Computed values

- AlB2N2P (P3m1): DFT-r2SCAN 50th-percentile optical transition energy 8.013 eV
- RuIr2Co (Pmmm), spins up-up-down: DFT-r2SCAN (remark: doubtful) ΔE with respect to the parallel-spin start 107.1 meV per Co atom
- niobium disulfide (No. 205): LDA (VWN) electronic DOS in a window of about ±0.4 eV centered on the Fermi energy 0.982 states/eV per atom
- CsRbCdNiF6 (No. 216), spins ferromagnetic: DFT-HSE06 (remark: doubtful: it includes the strain energy of another functional's geometry) ΔE_f -2.60 eV/atom
- Bi2Te3-type indium(III) telluride, at 1 GPa: rVV10 electronic DOS in a window of about ±0.2 eV centered on the Fermi energy 0.304 states/eV per atom
- VCu8 (I4/mmm): rSCAN (remark: doubtful: it includes the strain energy of another functional's geometry) ΔE_f 0.09 eV/atom
- CrCo2Ge (No. 123): PBEsol+SOC net spin moment 1.00 Bohr magnetons per atom
- MgCd3SeTe3 (No. 8): DFT-HSE06 mass density 5.145 g/cm^3, mean nearest-neighbour distance 2.732 Å, lattice constant a 16.81 Å, lattice constant b 4.552 Å, unit cell dimension c 7.858 Å, lattice parameter β (conventional cell) 117.9 deg